Computed values

Al$_2$Ga$_7$Mg$_2$ (space group No. 2) by DFT-r2SCAN → reflectance (450 nm) 79 %, reflectance (550 nm) 78 %, reflectance (633 nm) 77 %, reflectance (650 nm) 77 %
Y2Pt4CuP3 (space group P-4m2) by DFT-r2SCAN → reflectance (450 nm) 40 %, reflectance (550 nm) 43 %, reflectance (633 nm) 44 %, reflectance (650 nm) 44 %
Ge$_7$Nb$_6$Ni$_{16}$ (space group No. 225) by DFT-r2SCAN → reflectance (450 nm) 51 %, reflectance (550 nm) 55 %, reflectance (633 nm) 58 %, reflectance (650 nm) 59 %
CaCu$_2$Pd$_3$ (space group No. 191) by DFT-r2SCAN → reflectance (450 nm) 57 %, reflectance (550 nm) 59 %, reflectance (633 nm) 62 %, reflectance (650 nm) 63 %
PtSn4-type IrSn$_4$ by DFT-r2SCAN → reflectance (450 nm) 60 %, reflectance (550 nm) 59 %, reflectance (633 nm) 56 %, reflectance (650 nm) 56 %
Mg$_2$Rh$_3$Zr$_3$ (space group No. 193) by DFT-r2SCAN → reflectance (450 nm) 56 %, reflectance (550 nm) 58 %, reflectance (633 nm) 59 %, reflectance (650 nm) 59 %
AgMg$_2$Pd$_6$ (space group No. 136) by DFT-r2SCAN → reflectance (450 nm) 54 %, reflectance (550 nm) 58 %, reflectance (633 nm) 61 %, reflectance (650 nm) 62 %
Au2SbTe2 (space group P-3m1) by r2SCAN+rVV10 → reflectance (450 nm) 63 %, reflectance (550 nm) 70 %, reflectance (633 nm) 71 %, reflectance (650 nm) 70 %
BNiO$_3$ (space group No. 167) by r2SCAN+U → reflectance (450 nm) 11 %, reflectance (550 nm) 24 %, reflectance (633 nm) 25 %, reflectance (650 nm) 25 %
ZrPd5Ge (space group P4/mmm) by DFT-r2SCAN → reflectance (450 nm) 58 %, reflectance (550 nm) 62 %, reflectance (633 nm) 58 %, reflectance (650 nm) 58 %
GaMn$_2$V (space group No. 225) by DFT-r2SCAN → reflectance (450 nm) 49 %, reflectance (550 nm) 47 %, reflectance (633 nm) 47 %, reflectance (650 nm) 49 %
Si$_7$Zr$_{10}$ (space group No. 162) by DFT-r2SCAN → reflectance (450 nm) 45 %, reflectance (550 nm) 47 %, reflectance (633 nm) 48 %, reflectance (650 nm) 48 %
ordered Ta$_{0.5}$Nb$_{0.5}$Ir (space group No. 123) by DFT-r2SCAN → reflectance (450 nm) 59 %, reflectance (550 nm) 53 %, reflectance (633 nm) 47 %, reflectance (650 nm) 46 %
V$_2$AlC (vanadium aluminium carbide) (space group No. 166) by DFT-r2SCAN → reflectance (450 nm) 49 %, reflectance (550 nm) 49 %, reflectance (633 nm) 49 %, reflectance (650 nm) 51 %
Nb$_3$Ru$_3$Ta$_2$ (space group No. 160) by DFT-r2SCAN → reflectance (450 nm) 62 %, reflectance (550 nm) 63 %, reflectance (633 nm) 63 %, reflectance (650 nm) 63 %
TiW (space group No. 59) by DFT-r2SCAN → reflectance (450 nm) 50 %, reflectance (550 nm) 52 %, reflectance (633 nm) 54 %, reflectance (650 nm) 55 %
Pt$_{15}$Sn$_4$Zn (space group No. 123) by DFT-r2SCAN → reflectance (450 nm) 60 %, reflectance (550 nm) 64 %, reflectance (633 nm) 62 %, reflectance (650 nm) 61 %
AlY$_3$Zn$_3$ (space group No. 12) by DFT-r2SCAN → reflectance (450 nm) 43 %, reflectance (550 nm) 51 %, reflectance (633 nm) 57 %, reflectance (650 nm) 59 %
As$_2$CuZr (space group No. 139) by DFT-r2SCAN → reflectance (450 nm) 52 %, reflectance (550 nm) 55 %, reflectance (633 nm) 55 %, reflectance (650 nm) 54 %
Sc2InGa2 (space group P4/mbm) by DFT-r2SCAN → reflectance (450 nm) 51 %, reflectance (550 nm) 51 %, reflectance (633 nm) 50 %, reflectance (650 nm) 51 %
rhombohedral Zr2AuP (space group R-3m, no. 166) by DFT-r2SCAN → reflectance (450 nm) 43 %, reflectance (550 nm) 45 %, reflectance (633 nm) 50 %, reflectance (650 nm) 51 %
GeMoTi (space group No. 62) by DFT-r2SCAN → reflectance (450 nm) 51 %, reflectance (550 nm) 54 %, reflectance (633 nm) 55 %, reflectance (650 nm) 55 %
VMnNi2 (space group P4/mmm) by DFT-r2SCAN → reflectance (450 nm) 60 %, reflectance (550 nm) 65 %, reflectance (633 nm) 64 %, reflectance (650 nm) 64 %
N$_3$Ti$_4$ (space group No. 166) by DFT-r2SCAN → reflectance (450 nm) 49 %, reflectance (550 nm) 55 %, reflectance (633 nm) 61 %, reflectance (650 nm) 62 %